cleavage of SiH$_{3}$Cl* into SiH$_{2}$Cl* + H* on a NiSi$_{2}$(111) slab terminated by Si and pre-covered by 5.2 CH$_{2}$CHCH$_{2}$ per nm², supercell area of 1.15 nm² / harmonic transition-state theory on optB88-vdW//rev-vdW-DF2 (remark: the same calculation in rev-vdW-DF2 missed its lab check on clean surfaces' barriers; the surface itself rearranges; the layer has a lower arrangement that the search missed; the layer rearranges into a higher form than its reference, and a lower one may exist; the search may have missed a lower arrangement of the layer) / log10 of the forward rate constant in s⁻¹ at 200 °C: -5.2 / log10 of the forward rate constant in s⁻¹ at 300 °C: -2.3 / log10 of the forward rate constant in s⁻¹ at 400 °C: -0.3 / log10 of the reverse rate constant in s⁻¹ at 300 °C, per site at unit coverages: -5.3
Q³ α-cristobalite SiO$_{2}$(101) surface (4.9 SiOH nm⁻²), band of the O-H stretch of OH bonded to Si (one mode per cell) at the reacting site before the step Mg-O-H* + HfCl4 → Mg-O-HfCl3* + HCl (earlier: MgCp2 binds at O-H and loses Cp as CpH, then H2O replaces the grafted group's Cp with OH, releasing CpH), 1.6 nm² surface cell / PBEsol (remark: not checked against measurements; other bonds also changed, which the equation doesn't show) / IR band intensity per simulation cell (electric field along the surface normal): 2.4 km/mol
hexagonal lanthana (P$\bar{3}$m1), Al–H defect pair (Al$_{La}$–H$_{i}$), charge 0, spin 1/2, about C1 symmetry, nucleus: La with 7 O at 2.33 to 2.80 Å and 1 H at 2.69 Å, with the most spin / PBEsol on HSE06 geometries (remark: this charge is never the stable one; the cell is far too small for this state) / ∫(ρ↑ − ρ↓) dV over the atom's Voronoi cell: 0.129 electrons
4H-silicon carbide, B–vacancy defect pair (BC–VSi), on the hexagonal C and hexagonal Si sites, net moment 0 μB at charge +1 and 1 μB at charge 0 / DD-r2SCAN (remark: one charge is never the lowest (negative U); the same atoms are lower as another defect; the spin is unsure; it has rearranged away from the named sites; such values missed their lab check) / energy released on relaxing charge state +1 from the equilibrium geometry of charge state 0 to its own: 0.58 eV / S (q = +1, from the q = 0 geometry): 13 / effective mode energy in charge state +1, one-dimensional +1/0 configuration coordinate: 39 meV / energy released on relaxing charge state 0 from the equilibrium geometry of charge state +1 to its own: 0.56 eV / S (q = 0, from the q = +1 geometry): 12 / effective mode energy in charge state 0, one-dimensional +1/0 configuration coordinate: 40 meV
a free-standing (-101) film of 8 cation layers cut from monoclinic (P21/c) HfO2, with 3 NH3 taken up on each face per 35 Å² cell / one-shot HSE06 on r2SCAN+rVV10 orbitals and geometries (remark: this method missed its lab check; some molecules are loosely bound and turn easily; sensitive to the arrangement of H; the k-mesh can miss a band edge) / depth of the bulk valence band maximum below the average of the two surface vacuum levels: 5.46 eV
clean Co(0001), ordered monolayer of the alcohol C10H5F17O (R-OH → RO* + ½ H2, R = 1H,1H,2H,2H-perfluorodecyl), packing density 3.17 molecules/nm², 1 per supercell / rev-vdW-DF2 (remark: not checked against measurements) / energy change per molecule on reaction of the gas with the uncoated surface (negative if energy is released): -1.38 eV / SAM formation energy per area vs the unfunctionalized surface and gas-phase precursor (favorable when negative): -4.4 eV/nm² / WF of the uncoated surface: 5.23 eV
unsupported (0001) nanosheet of 7 cation layers taken from the wurtzite polymorph of ZnO (P6_3mc), 2 × 2, OH⁻ and H⁺ adsorbed on the positive and negative faces respectively, 2 of each per cell, 1 Mg for Zn per 36 Å² cell in the outermost cation layer on the negative side / r2SCAN+rVV10 (remark: this method missed its lab check) / E$_{seg}$ relative to the middle of the film (negative means favorable): -0.006 eV per Mg
MgO (magnesia), Na–Na defect pair (NaMg–NaMg), charge 0, spin 1, about D2h symmetry, nucleus: Mg with 6 O at 2.07 to 2.20 Å, 4.5 Å from the atom with the most spin, mean of 4 alike / PBEsol on HSE06 geometries (remark: HSE06, which gave the structure, may spread the hole too far; not a gapped ground state in this method; the isotropic part lacks core polarization) / ²⁵Mg isotropic hyperfine coupling constant: 0.39 MHz / ²⁵Mg axial hyperfine parameter b (A∥ = a + 2b): -0.07 MHz
reaction Mo(N(CH3)2)4(g) + 17/6 AlH3(N(CH3)3)(g) → Mo(s) + 17/6 AlH2(N(CH3)2)(g) + 17/6 N(CH3)3(g) + HN(CH3)2(g) + 3/4 H2(g) + 1/12 N2(g) + 1/3 CH4(g) / rev-vdW-DF2 (remark: this method missed its lab check, putting depositions too far uphill) / reaction energy (electronic): -0.39 eV / Gibbs reaction energy at 200 °C, all gases at 1 bar each: -3.32 eV / Gibbs reaction energy at 300 °C, all gases at 1 bar each: -3.90 eV / Gibbs reaction energy at 400 °C, all gases at 1 bar each: -4.47 eV
SiO$_{2}$ layer on the (001) surface of silicon, added Sb atom (bonded to 3 Si at 2.57 to 2.63 Å; 0.3 Å into the Si from the interface) at a Si dangling bond (backed by three Si, a model of the Pb1 centre) with Sb in place of the Si (charge 0; 0.3 Å into the Si from the interface) in a stack / HSE06 ΔSCF (remark: atoms' shifts narrowly missed their lab check; one small model of the interface) / difference of the Sb 3d binding energy from that of gaseous SbH3 (the solid's counted from the valence band maximum of Si, and the gas's from the vacuum level): -8.07 eV
amorphous In-Ga oxide (In:Ga = 1:1), O atom (bonded to 3 In and 1 Ga; 3.42 Å from the defect) at interstitial H (charge -1; as a hydroxyl; nearest metals Ga at 2.3 Å, Ga at 2.6 Å, In at 2.6 Å, In at 2.9 Å and Ga at 3.1 Å) / HSE06 on r2SCAN geometries (remark: such values missed their lab check; a learned potential made the glass; metals trap two of the electrons, and in HSE06 such forms are almost never as stable as charge +1; includes a lasting rearrangement of the glass) / C_Q (e²qQ/h) of ¹⁷O: 1.77 MHz
wurtzite GaN with Ca on 8.33% of the cation sites and Ti on 8.33% of the cation sites, (0001) film at +2% biaxial strain, one quasi-random Ga40Ca4Ti4N48 cell, uniform polarization reversal through the layered hexagonal structure / PBEsol (remark: the same calculation in r2SCAN+rVV10 missed its lab check; real films switch at far lower fields) / homogeneous-switching coercive field from the path's steepest slope, forward: 26.7 MV/cm / homogeneous-switching coercive field from the path's steepest slope, backward: 25.5 MV/cm
amorphous oxide of In and Ga in the atomic ratio 3:1, O atom (bonded to 3 In; to 4 In without the defect; 3.06 Å from the defect) at interstitial H (charge -1; as a hydroxyl; nearest metals In at 2.6 Å, In at 2.6 Å, In at 2.7 Å, In at 2.7 Å and In at 3.1 Å) / r2SCAN (remark: not checked against measurements; a learned potential made the glass; metals trap two of the electrons, and in HSE06 such forms are almost never as stable as charge +1; includes a lasting rearrangement of the glass; without the cell's charged background, about 0.2 eV higher per unit of positive charge; with the core hole its sign may differ) / O 1s binding energy shift in the initial-state approximation, relative to the O mean in the pristine film: -0.27 eV / O 1s binding energy shift without final-state effects, relative to the same atom in the absence of the defect: -0.54 eV
1T-HfS2 (P-3m1), Bi on S's site / DD-RSH-CAM (remark: spin-orbit coupling matters here, and is left out; this method missed its lab check) / ε(4+/3+) − E$_{v}$: 0.61 eV / E$_{c}$ − ε(4+/3+): 1.46 eV / ε(3+/+) − E$_{v}$: 1.08 eV / E$_{c}$ − ε(3+/+): 0.98 eV
amorphous Ga-Zn oxide (Ga:Zn = 1:2), H atom (neighbours Ga at 1.65 Å (which has 3 O), Zn at 1.95 Å (3 O); nearest O at 2.82 and 2.83 Å) at an O vacancy holding two H (charge +2; as one H on metal and a hydroxyl; the missing O was bonded to 1 Ga and 3 Zn; nearest metals Ga at 1.7 Å, Zn at 2.1 Å, Zn at 2.3 Å, Zn at 2.9 Å and Ga at 3.4 Å) / r2SCAN (remark: such values missed their lab check, which had only other elements; a learned potential made the glass) / C_Q (e²qQ/h) of ²H: 0.061 MHz / asymmetry η$_{Q}$ of the quadrupole coupling tensor: 0.23
IrSi (iridium monosilicide) (Pnma), Ta incorporated on the Si sublattice (TaSi) / RPBE on r2SCAN geometries (remark: not checked against measurements) / dissolution energy of Ta with elemental bulk Ta and Si as reference states: 1.12 eV